DFT results

AgCdMnCl6 (space group P-31c)
functional: r2SCAN+U
enthalpy of formation: -1.15 eV atom⁻¹

Au₂GeTe₂ (space group P2₁/c, no. 14)
functional: r2SCAN+rVV10
enthalpy of formation: 0.04 eV atom⁻¹

double perovskite La₂NiIrO₆
functional: r2SCAN+U
La 5d orbital occupancy per atom: 1.1
centroid of the occupied La 5d PDOS (E_VBM = 0): -4.27 eV
La 4f orbital occupancy per atom: 0.2
centroid of the occupied La 4f PDOS (E_VBM = 0): -3.10 eV
Ni 3d orbital occupancy per atom: 8.2
centroid of the occupied Ni 3d PDOS (E_VBM = 0): -3.95 eV

Cs₂NaTmBr₆ elpasolite
functional: r2SCAN+rVV10 shifted to the HSE06 gap
remark: 4f levels left out
long-wavelength refractive index: 1.76
high-frequency dielectric constant: 3.10
refractive index at a wavelength of 589 nm: 1.79
Vd: 34
lowest photon energy with direct absorption coefficient α_dir ≥ 1 μm⁻¹: 5.87 eV
calculated absorption threshold measured from the band-gap energy: 0.19 eV

AgIn₃Bi₂ (space group Cmcm, no. 63)
functional: r2SCAN+rVV10
Drude plasma energy ħΩ_p: 5.12 eV
root mean square (RMS) electron velocity on the Fermi surface: 8.77 ×10⁵ m/s
ρ·λ: 17.7 ×10⁻¹⁶ Ω m²
lowest Drude plasma frequency: 4.24 eV
max. plasma freq.: 6.33 eV
ρλ product along the best axis: 12.3 ×10⁻¹⁶ Ω m²

Ni₃Rh₄ (space group Cm, no. 8)
functional: DFT-r2SCAN
calculated VBM–CBM gap: 0.00 eV

NaLiCe₂S₄ (space group Imma, no. 74)
functional: DFT-r2SCAN
energy above hull (E_hull): 35 meV atom⁻¹
atomization energy per atom: 4.86 eV atom⁻¹
density: 3.77 g/cm3

TlCu₂MnTe₄ (space group I4̄2m, no. 121)
functional: r2SCAN+rVV10
net magnetization: 0.50 μB/atom